First-principles data

ZnCd7SeTe7 (Cm), Sb_Te (site 3 of 7), 1 out of 21 by mBEEF (remark: doubtful: the moment doesn't fit the electron count, so bands are partly filled on this k-mesh) => total magnetic moment per cell 0.568 Bohr magnetons, maximum atom-resolved spin moment 0.098 Bohr magnetons
CdZnTe2 (P3m1), In_Cd (site 2 of 3), x_In = 16.7% by DFT-PBEsol (remark: doubtful) => total magnetic moment per cell 0.110 Bohr magnetons, maximum atom-resolved spin moment 0.024 Bohr magnetons
CdBeGe2As4 (I-4), Sb_Ge (site 1 of 2), 1 out of 10 by DFT-PBEsol (remark: doubtful: the moment doesn't fit the electron count, so bands are partly filled on this k-mesh) => total magnetic moment per cell 0.564 Bohr magnetons, maximum atom-resolved spin moment 0.039 Bohr magnetons
InGa2N3 (Pmn21), Pb substituting for In, 1 in 4 by DFT-r2SCAN (remark: doubtful) => total magnetic moment per cell 0.124 Bohr magnetons, maximum atom-resolved spin moment 0.030 Bohr magnetons
Cs2SeS2 (Cmc21), As substituting for S, 1 in 12 by mBEEF => total magnetic moment per cell 1.002 Bohr magnetons, maximum atom-resolved spin moment 0.310 Bohr magnetons
chalcopyrite GaCuSe2, vanadium substitutional on Cu, 1 out of 10 by DFT-PBEsol => total magnetic moment per cell 3.926 Bohr magnetons, maximum atom-resolved spin moment 2.535 Bohr magnetons
CuYO3 (Pnma), Va_O^{0} (next to 1 Cu), 40-atom simulation cell by SOGGA (remark: doubtful) => total magnetic moment per cell 0.146 Bohr magnetons, maximum atom-resolved spin moment 0.308 Bohr magnetons
AlGaHgTe4 (I-4), Ge_Al, 1 out of 5 by DFT-r2SCAN => total magnetic moment per cell 1 Bohr magnetons, maximum atom-resolved spin moment 0.111 Bohr magnetons
CuRhSe4 (P2/m), Mn_Cu, 1 out of 4 by DFT-HSE06 => total magnetic moment per cell 2.721 Bohr magnetons, maximum atom-resolved spin moment 3.870 Bohr magnetons
TiP2S6 (R3), neutral Ti vacancy, 36-atom cell by r²SCAN+D3(BJ) => total magnetic moment per cell 4 Bohr magnetons, maximum atom-resolved spin moment 0.282 Bohr magnetons
SnCdCu2Te4 (I-42m), Mn_Cu, x_Mn = 6.25% by DFT-PBEsol (remark: doubtful: the moment doesn't fit the electron count, so bands are partly filled on this k-mesh) => total magnetic moment per cell 4.75 Bohr magnetons, maximum atom-resolved spin moment 4.091 Bohr magnetons
Al2ZnO4 spinel, Pt_Al, 1 out of 8 by r²SCAN+rVV10 => total magnetic moment per cell 1 Bohr magnetons, maximum atom-resolved spin moment 0.543 Bohr magnetons
Cd3S2Se (Fdd2), Sb_Se, 1 out of 4 by DFT-PBEsol (remark: doubtful: the moment doesn't fit the electron count, so bands are partly filled on this k-mesh) => total magnetic moment per cell 0.776 Bohr magnetons, maximum atom-resolved spin moment 0.209 Bohr magnetons
cubic TiSrO3 (Pm-3m), Si_O, 1 out of 24 by DFT-r2SCAN (remark: doubtful: the moment doesn't fit the electron count, so bands are partly filled on this k-mesh) => total magnetic moment per cell 2.351 Bohr magnetons, maximum atom-resolved spin moment 0.626 Bohr magnetons
HfBaN2 (P4/nmm), Si_N (6-fold site), 1 out of 16 by DFT-r2SCAN => total magnetic moment per cell 1 Bohr magnetons, maximum atom-resolved spin moment 0.334 Bohr magnetons
PdCuGaO4 (Imma), neutral Ga vacancy, 28-atom cell by WC => total magnetic moment per cell 3 Bohr magnetons, maximum atom-resolved spin moment 0.417 Bohr magnetons
ZrCl2I2 (P2/c), neutral Cl vacancy, 30-atom cell by N12 => total magnetic moment per cell 1 Bohr magnetons, maximum atom-resolved spin moment 0.426 Bohr magnetons
InO (I4/mmm), Pb_In, x_Pb = 10% by DFT-PBEsol (remark: doubtful: the moment doesn't fit the electron count, so bands are partly filled on this k-mesh) => total magnetic moment per cell 0.556 Bohr magnetons, maximum atom-resolved spin moment 0.062 Bohr magnetons
Ni3PtO6 (R3), Va_O^{0} (site 2 of 2), 40-atom simulation cell by r²SCAN+rVV10 => total magnetic moment per cell 0.000 Bohr magnetons, maximum atom-resolved spin moment 1.622 Bohr magnetons
Pb2AgClBr4 (C2/m), In_Pb, 1 out of 6 by vdW-DF-cx => total magnetic moment per cell 0.993 Bohr magnetons, maximum atom-resolved spin moment 0.316 Bohr magnetons
beta-Y2Si2O7 (C2/m), Fe_Si, 1 out of 6 by r²SCAN+rVV10 => total magnetic moment per cell 4 Bohr magnetons, maximum atom-resolved spin moment 3.047 Bohr magnetons
antifluorite Mg2C, Sn_Mg, 1 out of 32 by r²SCAN+rVV10 (remark: doubtful: the moment doesn't fit the electron count, so bands are partly filled on this k-mesh) => total magnetic moment per cell 0.963 Bohr magnetons, maximum atom-resolved spin moment 0.010 Bohr magnetons
In5P2Sb3 (Cm), Pb substituting for In (site 3 of 5), 1 in 15 by DFT-PBEsol (remark: doubtful) => total magnetic moment per cell 0.434 Bohr magnetons, maximum atom-resolved spin moment 0.068 Bohr magnetons
ZnBeS2 (Pna21), Cu_Zn, 1 out of 8 by r²SCAN+D3(BJ) => total magnetic moment per cell 0.999 Bohr magnetons, maximum atom-resolved spin moment 0.403 Bohr magnetons
PdSr2Ba6 (Fm-3m), N_i^{0}, 36-atom simulation cell by HISS (remark: doubtful) => total magnetic moment per cell 3 Bohr magnetons
α-PbO, Mo_Pb, 1 out of 16 by DFT (LDA) (remark: doubtful: the moment doesn't fit the electron count, so bands are partly filled on this k-mesh) => total magnetic moment per cell 1.852 Bohr magnetons, maximum atom-resolved spin moment 1.036 Bohr magnetons
CoAlF6 (R-3), Hg substituting for Al, 1 in 4 by DFT-PBEsol (remark: doubtful: the smearing may have much effect on the result) => total magnetic moment per cell 16.88 Bohr magnetons
HgAuRbS2 (P-1), As_S, 1 out of 12 by DFT-HSE06 (remark: doubtful) => total magnetic moment per cell 1 Bohr magnetons
SiS2 (P21/c), In substituting for Si, 1 in 12 by DFT (LDA) (remark: doubtful) => total magnetic moment per cell 0.001 Bohr magnetons, maximum atom-resolved spin moment 0.002 Bohr magnetons
Ga7AlAs8 (R3), Si substituting for Ga (site 3 of 3), 1 in 14 by vdW-DF-cx (remark: doubtful: the moment doesn't fit the electron count, so bands are partly filled on this k-mesh) => total magnetic moment per cell 0.848 Bohr magnetons, maximum atom-resolved spin moment 0.152 Bohr magnetons
NiCo4Nb (F-43m), Hf_Nb, 1 out of 4 by DFT-PBEsol (remark: doubtful) => total magnetic moment per cell 16.95 Bohr magnetons
epsilon-FeSi (P213), Ir_Si, x_Ir = 12.5% by DFT-PBEsol (remark: doubtful: the moment doesn't fit the electron count, so bands are partly filled on this k-mesh) => total magnetic moment per cell 7.567 Bohr magnetons, maximum atom-resolved spin moment 1.538 Bohr magnetons